According to LAK on r2SCAN geometries, an O atom (of a hydroxyl; neighbours Ga at 1.94 Å (which has 5 O), In at 2.29 Å (6 O), In at 2.62 Å (6 O); H at 0.972 Å; 0.97 Å from the defect) at interstitial H (charge +1; as a hydroxyl; nearest metals Ga at 2.5 Å, In at 2.7 Å, Ga at 2.9 Å, In at 3.1 Å and Zn at 3.1 Å) in amorphous InGaZnO4 cooled from the melt at 3 K/ps (remark: such values missed their lab check; a learned potential made the glass; the sign means little, as η is near 1) has a nuclear quadrupole coupling constant C_Q of ¹⁷O of -6.84 MHz and a quadrupolar asymmetry of 0.93.
At the LAK on r2SCAN geometries level, an O atom (bonded to 1 In and 2 Ga; 2.70 Å from the defect) at an O vacancy holding two H (charge +2; as one H on metal and a hydroxyl; the missing O was bonded to 2 In and 2 Ga; nearest metals Ga at 1.7 Å, In at 2.3 Å, In at 2.4 Å, Ga at 2.6 Å and In at 3.5 Å) in amorphous 3:2:1 indium-gallium-zinc oxide (remark: such values missed their lab check; a learned potential made the glass) shows a nuclear quadrupole coupling constant C_Q of ¹⁷O of 3.85 MHz.
According to HSE06 on r2SCAN geometries, an O atom (bonded to 4 In at 2.08 to 2.39 Å) in amorphous 10:1:1 indium-gallium-zinc oxide (quenched structure 5, no defects) (remark: such values missed their lab check; a learned potential made the glass; the sign means little, as η is near 1) has a nuclear quadrupole coupling constant C_Q of ¹⁷O of -2.41 MHz.
At the HSE06 on r2SCAN geometries level, an O atom (bonded to 2 Ga and 1 Zn; 3.34 Å from the defect) at interstitial H (charge +1; as a hydroxyl; nearest metals Ga at 2.5 Å, Ga at 2.5 Å, Zn at 2.9 Å, In at 3.0 Å and In at 3.9 Å) in amorphous 1:2:1 indium-gallium-zinc oxide (remark: such values missed their lab check; a learned potential made the glass; the sign means little, as η is near 1) shows a nuclear quadrupole coupling constant C_Q of ¹⁷O of -5.24 MHz.
At the r²SCAN level, an O atom (bonded to 1 In, 1 Ga and 1 Zn at 1.80 to 2.09 Å) in amorphous 1:4:1 indium-gallium-zinc oxide (quenched structure 5, no defects) (remark: such values missed their lab check; a learned potential made the glass) shows a nuclear quadrupole coupling constant C_Q of ¹⁷O of 5.26 MHz and a quadrupolar asymmetry of 0.56.
According to r²SCAN, an O atom (neighbours Ga at 1.90 Å (which has 4 O), Zn at 1.99 Å (4 O), Zn at 2.07 Å (4 O), Zn at 2.10 Å (4 O); 2.2 Å from the defect) at an O vacancy (charge +2; the missing O was bonded to 2 Ga and 1 Zn; nearest metals Ga at 2.0 Å, Zn at 2.5 Å, Zn at 3.1 Å, Ga at 3.2 Å and Zn at 3.4 Å) in amorphous 1:3:6 indium-gallium-zinc oxide (remark: such values missed their lab check; a learned potential made the glass; includes a lasting rearrangement of the glass) has a nuclear quadrupole coupling constant C_Q of ¹⁷O of -2.93 MHz and a quadrupolar asymmetry of 0.64.
At the HSE06 on r2SCAN geometries level, an O atom (bonded to 1 In and 3 Zn; 2.73 Å from the defect) at interstitial H (charge +1; as a hydroxyl; nearest metals Zn at 2.4 Å, Zn at 2.4 Å, Zn at 2.6 Å, In at 2.6 Å and In at 2.9 Å) in amorphous indium-zinc oxide (1:3 In:Zn) (remark: such values missed their lab check; a learned potential made the glass) shows a nuclear quadrupole coupling constant C_Q of ¹⁷O of 1.24 MHz.
At the HSE06 on r2SCAN geometries level, an O atom (bonded to 1 In, 2 Ga and 1 Zn at 1.90 to 2.41 Å) in amorphous 1:1:2 indium-gallium-zinc oxide (quenched structure 8, no defects) (remark: such values missed their lab check; a learned potential made the glass) shows a nuclear quadrupole coupling constant C_Q of ¹⁷O of 2.29 MHz.
According to r²SCAN, an O atom (bonded to 2 Ga and 1 Zn at 1.87 to 1.95 Å) in amorphous Ga-Zn oxide (Ga:Zn = 1:1) (defect-free, quenched sample 7) (remark: such values missed their lab check; a learned potential made the glass) has a nuclear quadrupole coupling constant C_Q of ¹⁷O of 5.50 MHz and a quadrupolar asymmetry of 0.48.
According to r²SCAN, an O atom (bonded to 3 Ga; 3.95 Å from the defect) at interstitial H (charge +1; as a hydroxyl; nearest metals Zn at 2.3 Å, Ga at 2.4 Å, Zn at 2.5 Å, Ga at 2.7 Å and Ga at 3.2 Å) in amorphous Ga-Zn oxide (Ga:Zn = 2:1) (remark: such values missed their lab check; a learned potential made the glass; includes a lasting rearrangement of the glass) has a nuclear quadrupole coupling constant C_Q of ¹⁷O of 6.47 MHz and a quadrupolar asymmetry of 0.23.
According to HSE06 on r2SCAN geometries, an O atom (bonded to 1 In and 3 Zn at 1.96 to 2.11 Å) in amorphous 1:1:4 indium-gallium-zinc oxide (quenched structure 6, no defects) (remark: such values missed their lab check; a learned potential made the glass) has a nuclear quadrupole coupling constant C_Q of ¹⁷O of 3.26 MHz.
At the r²SCAN level, an O atom (bonded to 2 In and 1 Zn at 1.85 to 2.15 Å) in amorphous In-Zn oxide (In:Zn = 5:1) (defect-free, quenched sample 4) (remark: such values missed their lab check; a learned potential made the glass) shows a nuclear quadrupole coupling constant C_Q of ¹⁷O of 3.57 MHz and a quadrupolar asymmetry of 0.41.
At the r²SCAN level, an O atom (bonded to 1 In, 1 Ga and 2 Zn; 3.54 Å from the defect) at an O vacancy with one H 3.3 Å away (charge -1; as H on metal; the missing O was bonded to 2 In and 2 Zn; the metals nearest to the vacant site are In at 1.6 Å, Zn at 1.8 Å, Zn at 2.0 Å, Zn at 2.3 Å and Zn at 3.6 Å) in amorphous In-Ga-Zn oxide (In:Ga:Zn = 5:1:6) (remark: such values missed their lab check; a learned potential made the glass; it may ionize in a larger cell; metals trap two of the electrons, and in HSE06 such forms are almost never as stable as charge +1) shows a nuclear quadrupole coupling constant C_Q of ¹⁷O of 1.72 MHz and a quadrupolar asymmetry of 0.73.
According to r²SCAN, an O atom (bonded to 1 In, 1 Ga and 2 Zn; 3.37 Å from the defect) at an O vacancy holding one H (charge -1; as H on metal; the missing O was bonded to 1 In, 1 Ga and 1 Zn; nearest metals Zn at 1.5 Å, Ga at 1.8 Å, In at 2.0 Å, Ga at 2.7 Å and Zn at 3.5 Å) in amorphous 2:1:1 indium-gallium-zinc oxide (remark: such values missed their lab check; a learned potential made the glass; the structure isn't a minimum in HSE06; it may ionize in a larger cell; metals trap two of the electrons, and in HSE06 such forms are almost never as stable as charge +1) has a nuclear quadrupole coupling constant C_Q of ¹⁷O of -2.52 MHz and a quadrupolar asymmetry of 0.50.
According to r²SCAN, an O atom (bonded to 2 In and 1 Ga; 2.89 Å from the defect) at an O vacancy (charge +2; the missing O was bonded to 3 In and 1 Ga; nearest metals Ga at 1.8 Å, In at 2.1 Å, In at 2.1 Å, In at 2.6 Å and Ga at 3.8 Å) in amorphous indium-gallium oxide (2:1 In:Ga) (remark: such values missed their lab check; a learned potential made the glass; includes a lasting rearrangement of the glass; the sign means little, as η is near 1) has a nuclear quadrupole coupling constant C_Q of ¹⁷O of -4.76 MHz and a quadrupolar asymmetry of 0.96.
At the LAK on r2SCAN geometries level, an O atom (bonded to 4 In; 3.38 Å from the defect) at an O vacancy holding two H (charge +2; as one H on metal and a hydroxyl; the missing O was bonded to 4 In; nearest metals In at 2.1 Å, In at 2.1 Å, In at 2.4 Å, In at 2.6 Å and In at 3.5 Å) in a-In2O3 (remark: such values missed their lab check; a learned potential made the glass) shows a nuclear quadrupole coupling constant C_Q of ¹⁷O of -2.21 MHz.
At the LAK on r2SCAN geometries level, an O atom (bonded to 1 In and 3 Zn; 3.12 Å from the defect) at an O vacancy holding one H (charge +1; as H on metal; the missing O was bonded to 2 In and 2 Zn; nearest metals Zn at 2.0 Å, Zn at 2.0 Å, In at 2.2 Å, In at 2.9 Å and Zn at 3.2 Å) in amorphous In-Zn oxide (In:Zn = 1:5) (remark: such values missed their lab check; a learned potential made the glass) shows a nuclear quadrupole coupling constant C_Q of ¹⁷O of 1.85 MHz.
At the r²SCAN level, an O atom (bonded to 2 In, 1 Ga and 1 Zn at 2.02 to 2.37 Å) in amorphous In-Ga-Zn oxide (In:Ga:Zn = 2:3:1) (defect-free, quenched sample 6) (remark: such values missed their lab check; a learned potential made the glass) shows a nuclear quadrupole coupling constant C_Q of ¹⁷O of -0.51 MHz and a quadrupolar asymmetry of 0.71.
At the r²SCAN level, an O atom (bonded to 3 Ga at 1.87 to 2.03 Å) in amorphous indium-gallium oxide (1:5 In:Ga) (quenched structure 8, no defects) (remark: such values missed their lab check; a learned potential made the glass) shows a nuclear quadrupole coupling constant C_Q of ¹⁷O of 3.09 MHz and a quadrupolar asymmetry of 0.41.
At the HSE06 on r2SCAN geometries level, an O atom (bonded to 3 In and 1 Ga; to 3 In without the defect; 3.73 Å from the defect) at interstitial H (charge +1; as a hydroxyl; nearest metals Ga at 2.4 Å, Ga at 2.4 Å, In at 2.8 Å, In at 2.9 Å and Ga at 3.0 Å) in amorphous In-Ga oxide (In:Ga = 1:1) (remark: such values missed their lab check; a learned potential made the glass; includes a lasting rearrangement of the glass; the sign means little, as η is near 1) shows a nuclear quadrupole coupling constant C_Q of ¹⁷O of 2.39 MHz.
According to HSE06 on r2SCAN geometries, an O atom (bonded to 2 In and 2 Zn; 3.95 Å from the defect) at an O vacancy holding one H (charge -1; as H on metal; the missing O was bonded to 3 In; nearest metals In at 1.4 Å, In at 2.2 Å, In at 2.6 Å, In at 3.6 Å and Ga at 3.8 Å) in amorphous In-Ga-Zn oxide (In:Ga:Zn = 4:1:1) (remark: such values missed their lab check; a learned potential made the glass; metals trap two of the electrons, and in HSE06 such forms are almost never as stable as charge +1; includes a lasting rearrangement of the glass) has a nuclear quadrupole coupling constant C_Q of ¹⁷O of 3.95 MHz.
According to r²SCAN, an O atom (bonded to 3 Ga and 1 Zn; 2.39 Å from the defect) at an O vacancy holding one H (charge +1; as H on metal; the missing O was bonded to 3 Ga; nearest metals Ga at 1.7 Å, Ga at 2.7 Å, Ga at 2.8 Å, Ga at 3.1 Å and Ga at 3.4 Å) in amorphous gallium-zinc oxide (5:1 Ga:Zn) (remark: such values missed their lab check; a learned potential made the glass) has a nuclear quadrupole coupling constant C_Q of ¹⁷O of 4.56 MHz and a quadrupolar asymmetry of 0.48.
At the r²SCAN level, an O atom (bonded to 1 Ga and 2 Zn; 3.34 Å from the defect) at an O vacancy with one H 4.0 Å away (charge -1; as H on metal; the missing O was bonded to 1 Ga and 2 Zn; the metals nearest to the vacant site are Zn at 1.4 Å, Zn at 1.7 Å, Ga at 2.1 Å, Ga at 3.1 Å and Zn at 3.2 Å) in amorphous gallium-zinc oxide (1:2 Ga:Zn) (remark: such values missed their lab check; a learned potential made the glass; metals trap two of the electrons, and in HSE06 such forms are almost never as stable as charge +1) shows a nuclear quadrupole coupling constant C_Q of ¹⁷O of 4.70 MHz and a quadrupolar asymmetry of 0.44.
According to r²SCAN, an O atom (bonded to 1 In and 3 Zn; to 1 In and 2 Zn without the defect; 3.02 Å from the defect) at an O vacancy (charge 0; the missing O was bonded to 1 In and 3 Zn; nearest metals In at 1.5 Å, Zn at 1.9 Å, Zn at 2.2 Å, Zn at 2.9 Å and Zn at 3.3 Å) in amorphous In-Zn oxide (In:Zn = 1:1) (remark: such values missed their lab check; a learned potential made the glass) has a nuclear quadrupole coupling constant C_Q of ¹⁷O of -3.33 MHz and a quadrupolar asymmetry of 0.41.